Compound	Space group	Case	Theory	Remark	Result
low-cristobalite SiO2(101) (single-silanol coverage: 4.9 nm⁻²)	-	band of the bend of CH bonded to two C and Hf (the 5th highest in wavenumber of 5 such; 3 modes per cell) at the reacting site after the step O-Hf(C5H5)(NMe2)(OH)* + H2O → O-Hf(C5H5)(OH)2* + HNMe2 (earlier: HfCp(NMe2)3 binds at O-H and loses NMe2 as HNMe2, then H2O replaces the grafted group's NMe2 with OH, releasing HNMe2), cell covering 1.6 square nanometres	r2SCAN+rVV10	not checked against measurements; the product may have lower forms	IR intensity per cell with the field normal to the surface 74 km/mol
monoclinic HfO2	P21/c	W on Hf's site next to a vacancy of O, charge +2, spin 1, on the O site with 3 Hf at a mean 2.08 Å, about C1 symmetry, nucleus: Hf with 7 O at 2.04 to 2.35 Å, 3.48 Å from the atom with the most spin	PBEsol on HSE06 geometries	-	Voronoi spin population of the atom 0.008 electrons
polar orthorhombic (Pca21) HfO2 with Y on 6.25% of the cation sites and compensating vacancies on 1.56% of the O sites	-	(001) film, +3% biaxial strain, Hf30Y2O63 SQS cell, homogeneous polarization switching via Pbcm with O crossing the cation planes	r2SCAN+rVV10	-	anion switching displacement relative to the cations (mean) 0.769 Å; path-averaged dynamical charge of the anion -2.10 e
4H-SiC	P63mc	F on C's site next to Sc on Si's site, 4H polytype, charge +1, spin 1/2, on the hexagonal site of C and the quasi-cubic site of Si, about Cs symmetry, nucleus: Si with 3 C at 1.85 to 1.86 Å, with the most spin	HSE06	the isotropic part lacks core polarization	A_iso(²⁹Si) -197 MHz; anisotropic part b of the silicon-29 hyperfine interaction (where A∥ = a + 2b) -59.3 MHz